Relaxed structures from a DFT study of Al(CH3)F adsorbed on Al/Rh-terminated RhAl(110) precovered with 6.9 Al(CH3) per nm²

They can include metastable forms and reference structures, such as a clean host or a free molecule. Learned potentials proposed many of the starting structures, and made any amorphous part.

A slab (Al40C8FH24Rh32), relaxed in rev-vdW-DF2 with the first 32 atoms held:
105
Lattice="10.3569 0 0 -3.4523 9.7646 0 0 0 25" pbc="T T F"
Rh 0.863 1.221 6
Al 3.452 1.221 6
Rh 6.042 1.221 6
Al 8.631 1.221 6
Al 0 3.662 6
Rh 2.589 3.662 6
Al 5.178 3.662 6
Rh 7.768 3.662 6
Rh -0.863 6.103 6
Al 1.726 6.103 6
Rh 4.315 6.103 6
Al 6.905 6.103 6
Al -1.726 8.544 6
Rh 0.863 8.544 6
Al 3.452 8.544 6
Rh 6.042 8.544 6
Al 0 0 8.114
Rh 2.589 0 8.114
Al 5.178 0 8.114
Rh 7.768 0 8.114
Rh -0.863 2.441 8.114
Al 1.726 2.441 8.114
Rh 4.315 2.441 8.114
Al 6.905 2.441 8.114
Al -1.726 4.882 8.114
Rh 0.863 4.882 8.114
Al 3.452 4.882 8.114
Rh 6.042 4.882 8.114
Rh -2.589 7.324 8.114
Al 0 7.324 8.114
Rh 2.589 7.324 8.114
Al 5.179 7.324 8.114
Rh 0.859 1.22 10.248
Al 3.446 1.224 10.209
Rh 6.048 1.228 10.199
Al 8.638 1.22 10.225
Al 0.005 3.659 10.229
Rh 2.588 3.666 10.248
Al 5.176 3.668 10.225
Al 1.729 6.096 10.225
Rh 4.317 6.098 10.248
Al 6.901 6.106 10.229
Al -1.732 8.544 10.225
Rh 0.857 8.536 10.199
Al 3.459 8.54 10.208
Rh 6.046 8.544 10.248
Rh 7.773 3.668 10.25
Rh -0.868 6.096 10.25
Al 5.179 0 12.21
Al 1.757 2.42 12.338
Al 6.901 2.431 12.283
Al -1.725 4.882 12.348
Al 0.005 7.332 12.283
Al 5.149 7.344 12.338
Al 0.001 0 12.363
Rh 7.751 0.005 12.409
Rh 4.327 2.425 12.405
Al 3.453 4.882 12.367
Rh 2.579 7.339 12.404
Rh -0.845 9.759 12.41
Rh -0.848 2.44 12.457
Rh 0.871 4.871 12.454
Rh 6.035 4.893 12.454
Rh 7.754 7.325 12.457
Al 3.706 1.042 14.431
Al 8.527 1.263 14.357
Al 0.043 3.635 14.4
Al 5.269 3.563 14.352
Al 6.864 6.129 14.4
Al 1.638 6.2 14.352
Al -1.619 8.5 14.357
Al 3.201 8.721 14.431
F 1.729 9.763 15.08
H 1.726 1.382 16.035
C 2.772 1.724 16.037
H 2.748 2.825 16.016
H 4.166 6.934 16.008
C 4.142 8.034 16.032
H 5.188 8.377 16.026
C 8.23 1.308 16.31
C 5.471 3.244 16.293
C 1.445 6.513 16.294
C -1.315 8.45 16.31
C 0.062 3.637 16.375
C 6.852 6.121 16.375
H 5.355 2.182 16.544
H 1.562 7.574 16.549
H 7.289 0.82 16.593
H -0.373 8.937 16.59
H 8.199 2.336 16.689
H 6.454 3.568 16.652
H 0.462 6.189 16.657
H -1.284 7.421 16.686
H 9.042 0.784 16.843
H -0.025 2.625 16.785
H 0.986 4.07 16.772
H -0.78 4.229 16.771
H 7.696 5.527 16.767
H 5.929 5.687 16.774
H 6.94 7.132 16.787
H -2.125 8.973 16.846
H 4.71 3.799 16.867
H 2.206 5.955 16.864
H 3.208 1.428 17.002
H 3.711 8.328 17

A slab (Al40C8FH24Rh32), relaxed in rev-vdW-DF2 with the first 32 atoms held:
105
Lattice="10.3569 0 0 -3.4523 9.7646 0 0 0 25" pbc="T T F"
Rh 0.863 1.221 6
Al 3.452 1.221 6
Rh 6.042 1.221 6
Al 8.631 1.221 6
Al 0 3.662 6
Rh 2.589 3.662 6
Al 5.178 3.662 6
Rh 7.768 3.662 6
Rh -0.863 6.103 6
Al 1.726 6.103 6
Rh 4.315 6.103 6
Al 6.905 6.103 6
Al -1.726 8.544 6
Rh 0.863 8.544 6
Al 3.452 8.544 6
Rh 6.042 8.544 6
Al 0 0 8.114
Rh 2.589 0 8.114
Al 5.178 0 8.114
Rh 7.768 0 8.114
Rh -0.863 2.441 8.114
Al 1.726 2.441 8.114
Rh 4.315 2.441 8.114
Al 6.905 2.441 8.114
Al -1.726 4.882 8.114
Rh 0.863 4.882 8.114
Al 3.452 4.882 8.114
Rh 6.042 4.882 8.114
Rh -2.589 7.324 8.114
Al 0 7.324 8.114
Rh 2.589 7.324 8.114
Al 5.179 7.324 8.114
Rh 0.871 1.222 10.232
Rh 6.005 1.232 10.242
Al 8.627 1.223 10.208
Rh 7.787 3.649 10.207
Al 5.165 3.662 10.233
Rh -0.824 6.059 10.212
Al 1.742 6.106 10.239
Rh 4.312 6.135 10.2
Al 6.906 6.095 10.18
Al -1.723 8.536 10.197
Rh 6.017 8.542 10.191
Rh 0.857 8.559 10.23
Al 3.455 8.554 10.23
Al 3.446 1.227 10.279
Rh 2.587 3.649 10.28
Al 0.012 3.667 10.251
Rh -2.582 7.303 12.218
Al 6.9 9.701 12.238
Al 6.895 2.429 12.301
Rh 6.064 4.871 12.26
Al 3.544 5.014 12.268
Al -0.01 7.29 12.264
Al 5.159 0.045 12.386
Rh 7.787 0.01 12.363
Al 1.646 2.33 12.397
Rh 9.461 2.478 12.394
Al 8.606 4.915 12.425
Rh 2.601 7.409 12.403
Rh 0.974 4.895 12.533
Rh -0.871 9.69 12.464
Rh 4.269 2.51 12.606
Al 5.298 7.256 12.751
Al 8.841 1.083 14.295
Al 5.572 3.833 14.347
Al -1.903 8.239 14.29
Al 0.015 3.526 14.447
Al 1.574 6.403 14.386
Al 3.544 8.599 14.431
Al 3.142 1.12 14.503
Al 2.659 3.716 14.46
F 4.986 7.468 14.677
H 7.421 3.235 15.973
H 3.97 5.553 16.045
C 9.477 0.598 16.106
C 6.394 3.605 16.116
C 3.344 4.65 16.127
C -2.258 7.686 16.144
H 6.763 0.711 16.215
H 0.174 0.891 16.241
C 1.064 6.922 16.219
H 7.029 7.43 16.193
H 0.474 7.848 16.185
C 3.024 9.416 16.156
H -1.693 6.765 16.349
H 5.944 9.279 16.263
H 1.94 9.382 16.301
C -0.427 3.861 16.36
H -1.076 4.747 16.439
C 3.213 0.998 16.492
H 6.476 4.57 16.644
H 3.905 3.9 16.701
H 2.469 4.908 16.741
H 0.462 6.162 16.726
H 5.871 2.895 16.773
H -0.959 3.027 16.828
H 1.948 7.126 16.838
H 8.896 1.081 16.904
H 2.287 1.413 16.92
H 4.054 1.586 16.89
H -2.029 8.414 16.933
H -0.131 9.737 16.874
H 0.475 4.043 16.962
H 3.493 8.905 17.014

A slab (Al40C8FH24Rh32), relaxed in rev-vdW-DF2 with the first 32 atoms held:
105
Lattice="10.3569 0 0 -3.4523 9.7646 0 0 0 25" pbc="T T F"
Rh 0.863 1.221 6
Al 3.452 1.221 6
Rh 6.042 1.221 6
Al 8.631 1.221 6
Al 0 3.662 6
Rh 2.589 3.662 6
Al 5.178 3.662 6
Rh 7.768 3.662 6
Rh -0.863 6.103 6
Al 1.726 6.103 6
Rh 4.315 6.103 6
Al 6.905 6.103 6
Al -1.726 8.544 6
Rh 0.863 8.544 6
Al 3.452 8.544 6
Rh 6.042 8.544 6
Al 0 0 8.114
Rh 2.589 0 8.114
Al 5.178 0 8.114
Rh 7.768 0 8.114
Rh -0.863 2.441 8.114
Al 1.726 2.441 8.114
Rh 4.315 2.441 8.114
Al 6.905 2.441 8.114
Al -1.726 4.882 8.114
Rh 0.863 4.882 8.114
Al 3.452 4.882 8.114
Rh 6.042 4.882 8.114
Rh -2.589 7.324 8.114
Al 0 7.324 8.114
Rh 2.589 7.324 8.114
Al 5.179 7.324 8.114
Al 3.444 1.216 10.229
Rh 6.013 1.225 10.22
Al 8.626 1.241 10.234
Rh 2.571 3.664 10.23
Rh -0.858 6.101 10.219
Al 1.739 6.097 10.191
Rh 4.361 6.063 10.21
Al 6.904 6.091 10.231
Al 3.456 8.549 10.176
Rh 6.066 8.534 10.198
Al -1.731 8.561 10.208
Rh 0.857 8.574 10.201
Rh 0.828 1.239 10.252
Al 5.179 3.644 10.251
Al -0.012 3.662 10.271
Rh 7.766 3.656 10.289
Al 0.049 7.345 12.243
Rh 2.599 7.297 12.212
Rh 4.346 9.762 12.232
Al 1.697 2.425 12.336
Al 3.504 4.877 12.333
Al -1.651 4.989 12.33
Al 5.112 7.368 12.31
Al 10.321 0.034 12.402
Al 6.789 2.323 12.379
Rh 4.226 2.409 12.395
Rh 0.925 4.922 12.442
Rh 7.742 7.356 12.366
Rh -0.886 9.742 12.381
Rh 6.112 4.88 12.524
Rh 9.454 2.533 12.624
Al 1.833 9.665 12.666
Al 1.938 6.35 14.285
Al -1.536 8.38 14.294
Al 8.151 0.942 14.387
Al 3.511 1.066 14.449
Al 5.1 3.502 14.395
Al 0.272 3.711 14.446
Al 6.695 6.373 14.374
Al 7.752 3.613 14.482
F 5.054 0.043 14.583
H -0.883 6.681 16.08
C 6.177 7.058 16.149
C -0.953 7.78 16.079
C 2.289 6.694 16.187
H 6.436 8.123 16.236
C 8.19 0.566 16.328
C 2.874 1.116 16.325
C 4.716 3.832 16.315
H 5.086 6.984 16.268
H 2.495 7.771 16.299
H 0.041 8.176 16.32
H 1.85 0.727 16.448
C 0.748 3.661 16.353
C 8.054 4.173 16.395
H 1.831 3.773 16.476
H 3.639 3.955 16.481
H 3.183 6.142 16.514
H 4.403 9.3 16.514
H -1.768 5.104 16.609
H 5.201 4.749 16.671
H 9.198 0.677 16.761
H 2.893 2.104 16.788
H 0.447 2.719 16.834
H 3.543 0.47 16.916
H 7.515 1.242 16.873
H 5.056 2.997 16.947
H 8.607 3.349 16.864
H 7.073 4.225 16.878
H 0.277 4.488 16.9
H 1.47 6.424 16.865
H -1.635 8.072 16.89
H 6.652 6.531 16.989

A slab (Al40C8FH24Rh32), relaxed in rev-vdW-DF2 with the first 32 atoms held:
105
Lattice="10.3569 0 0 -3.4523 9.7646 0 0 0 25" pbc="T T F"
Rh 0.863 1.221 6
Al 3.452 1.221 6
Rh 6.042 1.221 6
Al 8.631 1.221 6
Al 0 3.662 6
Rh 2.589 3.662 6
Al 5.178 3.662 6
Rh 7.768 3.662 6
Rh -0.863 6.103 6
Al 1.726 6.103 6
Rh 4.315 6.103 6
Al 6.905 6.103 6
Al -1.726 8.544 6
Rh 0.863 8.544 6
Al 3.452 8.544 6
Rh 6.042 8.544 6
Al 0 0 8.114
Rh 2.589 0 8.114
Al 5.178 0 8.114
Rh 7.768 0 8.114
Rh -0.863 2.441 8.114
Al 1.726 2.441 8.114
Rh 4.315 2.441 8.114
Al 6.905 2.441 8.114
Al -1.726 4.882 8.114
Rh 0.863 4.882 8.114
Al 3.452 4.882 8.114
Rh 6.042 4.882 8.114
Rh -2.589 7.324 8.114
Al 0 7.324 8.114
Rh 2.589 7.324 8.114
Al 5.179 7.324 8.114
Rh 0.852 1.228 10.222
Al 3.467 1.213 10.219
Rh 6.024 1.217 10.214
Al 8.616 1.231 10.21
Al -0.017 3.656 10.227
Rh 2.567 3.666 10.215
Al 5.174 3.666 10.229
Rh 7.749 3.669 10.245
Rh -0.863 6.102 10.238
Al 1.733 6.107 10.249
Rh 4.329 6.083 10.23
Al 6.904 6.111 10.229
Al -1.7 8.549 10.219
Rh 0.882 8.547 10.243
Al 3.439 8.535 10.226
Rh 6.073 8.543 10.193
Al 0.011 0.008 12.322
Rh 7.78 0.039 12.265
Al 1.723 2.417 12.308
Rh 4.33 2.429 12.344
Al 6.855 2.453 12.331
Al 8.596 4.873 12.314
Al 0.061 7.335 12.321
Al 5.218 7.452 12.257
Rh 2.612 0.025 12.374
Rh 9.462 2.42 12.448
Rh 0.791 4.84 12.432
Al 3.364 4.771 12.37
Rh 2.655 7.247 12.393
Rh -2.535 7.352 12.42
Rh 6.015 4.993 12.469
Al 1.834 9.666 12.731
Al 8.476 1.054 14.312
Al -1.621 8.578 14.335
Al 3.528 1.234 14.396
Al -0.039 3.598 14.392
Al 5.01 3.694 14.381
Al 1.609 6.094 14.391
Al 7.055 6.125 14.414
Al 4.215 6.301 14.405
F 4.983 0.145 14.669
H 2.8 3.119 16.03
C 4.882 7.242 16.036
H 5.732 7.933 15.976
C 2.81 2.015 16.064
C 5.72 3.064 16.125
H 6.813 3.164 16.089
H 1.778 1.686 16.23
C 8.31 0.819 16.257
H 5.505 2.007 16.319
H -1.609 5.749 16.303
C 7.653 5.82 16.268
C 1.373 6.627 16.293
H 3.998 7.856 16.274
C -1.412 8.75 16.294
C -0.101 3.501 16.364
H 1.566 7.71 16.367
H 7.405 0.231 16.468
H -0.518 9.326 16.565
H 9.171 0.27 16.672
H 0.03 2.467 16.705
H -1.075 3.84 16.739
H 7.236 4.912 16.713
H 0.365 6.435 16.683
H -2.281 9.275 16.728
H 8.231 1.767 16.801
H 0.677 4.11 16.842
H -1.331 7.782 16.792
H 5.048 6.543 16.868
H 7.358 6.661 16.907
H 3.388 1.725 16.953
H 5.353 3.651 16.981
H 2.087 6.11 16.951

A slab (Al39C7H21Rh32), relaxed in rev-vdW-DF2 with the first 32 atoms held:
99
Lattice="10.3569 0 0 -3.4523 9.7646 0 0 0 25" pbc="T T F"
Rh 0.863 1.221 6
Al 3.452 1.221 6
Rh 6.042 1.221 6
Al 8.631 1.221 6
Al 0 3.662 6
Rh 2.589 3.662 6
Al 5.178 3.662 6
Rh 7.768 3.662 6
Rh -0.863 6.103 6
Al 1.726 6.103 6
Rh 4.315 6.103 6
Al 6.905 6.103 6
Al -1.726 8.544 6
Rh 0.863 8.544 6
Al 3.452 8.544 6
Rh 6.042 8.544 6
Al 0 0 8.114
Rh 2.589 0 8.114
Al 5.178 0 8.114
Rh 7.768 0 8.114
Rh -0.863 2.441 8.114
Al 1.726 2.441 8.114
Rh 4.315 2.441 8.114
Al 6.905 2.441 8.114
Al -1.726 4.882 8.114
Rh 0.863 4.882 8.114
Al 3.452 4.882 8.114
Rh 6.042 4.882 8.114
Rh -2.589 7.324 8.114
Al 0 7.324 8.114
Rh 2.589 7.324 8.114
Al 5.179 7.324 8.114
Rh 0.843 1.237 10.218
Al 3.463 1.21 10.199
Rh 6.042 1.211 10.201
Al 8.62 1.232 10.226
Al -0.013 3.662 10.237
Rh 2.554 3.667 10.198
Al 5.173 3.663 10.235
Rh -0.867 6.103 10.241
Rh 4.331 6.088 10.228
Al -1.708 8.54 10.225
Rh 0.892 8.532 10.218
Al 3.445 8.539 10.232
Rh 6.071 8.544 10.199
Rh 7.748 3.673 10.257
Al 1.734 6.112 10.255
Al 6.903 6.104 10.259
Al 0.011 0.014 12.325
Rh 7.777 0.06 12.301
Al 1.802 2.369 12.35
Rh 4.34 2.437 12.272
Al 3.363 4.782 12.308
Al 8.6 4.88 12.349
Al 0.06 7.332 12.343
Al 5.223 7.453 12.261
Rh -0.852 9.731 12.281
Al 6.853 2.473 12.354
Rh 0.812 4.86 12.43
Rh 2.667 7.276 12.413
Rh 9.488 2.443 12.454
Rh 5.983 4.966 12.534
Rh -2.553 7.33 12.465
Al 1.738 9.751 12.481
Al 8.473 1.139 14.319
Al -1.593 8.732 14.313
Al 0.17 3.516 14.375
Al 4.768 3.522 14.387
Al 1.666 6.101 14.422
Al 4.264 6.24 14.394
Al 7.007 6.144 14.49
H 6.163 7.85 15.843
H -1.524 5.05 15.946
C 5.258 7.216 15.898
H 4.445 7.954 16.027
C 7.811 5.415 16.142
C 8.225 1.086 16.271
C 4.816 2.936 16.274
C 0.66 3.194 16.261
C 1.188 6.662 16.272
H 1.3 7.757 16.34
C -1.581 9.085 16.251
H 0.941 2.135 16.378
H 5.506 2.09 16.417
H 2.654 0.062 16.481
H 7.356 0.461 16.534
H 3.804 2.584 16.538
H 7.225 4.561 16.516
H 1.528 3.803 16.558
H 0.159 6.408 16.565
H -2.544 9.508 16.581
H 8.049 2.097 16.673
H 9.103 0.675 16.793
H 5.319 6.614 16.816
H -1.387 8.19 16.86
H -0.154 3.402 16.971
H 5.087 3.729 16.986
H 1.865 6.214 17.016
H 7.886 6.152 16.956
